Calculated properties

RaCdGe (P6_3/mmc) | DFT-HSE06 | computed band gap including spin-orbit coupling 0.00 eV
Y6Ge2BiTe3 (C2/m) | r²SCAN+rVV10 | computed band gap including spin-orbit coupling 0.00 eV
LaTaSn (P4/nmm) | DFT-r2SCAN | computed band gap including spin-orbit coupling 0.00 eV
La2Au3Ge (Fmmm) | DFT-r2SCAN | computed band gap including spin-orbit coupling 0.00 eV
Y5InTe4 (I4/m) | DFT-HSE06 | computed band gap including spin-orbit coupling 0.00 eV
BiInS2 (C2/c) | DFT-HSE06 | computed band gap including spin-orbit coupling 0.00 eV
Zr10CuSn7 (P-31m) | DFT-r2SCAN | computed band gap including spin-orbit coupling 0.00 eV
Pd2PtAg (Cmmm) | DFT-r2SCAN | computed band gap including spin-orbit coupling 0.00 eV
YMgAu4Al2 (R-3m) | DFT-r2SCAN | computed band gap including spin-orbit coupling 0.00 eV
K3SnAs3 (Cm) | DFT-HSE06 | computed band gap including spin-orbit coupling 0.00 eV
Ca2Ni4InSb3 (P-4m2) | DFT-r2SCAN | computed band gap including spin-orbit coupling 0.00 eV
Na4U3OsN8 (R-3m) | DFT-HSE06 | computed band gap including spin-orbit coupling 0.39 eV